First-principles data

Crystal; Space group; Case; Theory; Remark; Result; observed
SiSTe; P2/m; -; rVV10; -; lowest optical phonon at the zone centre (negative if imaginary) 85.29 cm⁻¹; -
V₂PtPdGa₂; P-6m2; -; SevenNet-l3i5 (machine-learned potential); not the ground state; bulk modulus 185 GPa; -
Sc₂Ir₃Pb₂; R3m; -; r2SCAN+SOC; doubtful: it includes the strain energy of another functional's geometry; formation energy -0.51 eV per atom; -
SrAg₂SeTe; P3m1; -3% isotropic strain within the (10-10) plane; r2SCAN; -; theoretical band gap 0.78 eV; -
Ag₃PS₄ (silver orthothiophosphate); Pmn2₁; -3.6% uniaxial deformation along [010], cell otherwise fixed; GLLB-SC; -; hole mass (harmonic mean over directions) 1.051 m_e; -
CoPd₃; P4/nmm; -; LDA; doubtful; largest spin moment on one atom 1.800 μB; CoPd3 (phase not stated): ordered moment 2 μB (for Co, neutron diffraction)
BaAl₂Ga₂O₇; P6₃/m; pressure: 6 GPa; r2SCAN; -; hole mass (harmonic mean over directions) 2.180 m_e; -
Zr2SnSSe5; Cm; -; M06-HF; -; theoretical smallest direct gap 5.391 eV; -
ScHfAu₄Si₂; Amm2; -; PBEsol; -; bulk modulus 154 GPa; -
AgInGeS₄; I-4; -; PBEsol; -; formation energy -0.41 eV per atom; -
SrPb2As2; P-3m1; -; PBEsol; -; lowest optical phonon at the zone centre (negative if imaginary) 50.68 cm⁻¹; -
Ca₃YPt₄; I4/mmm; -; r2SCAN+D3(BJ); -; theoretical band gap 0.00 eV; -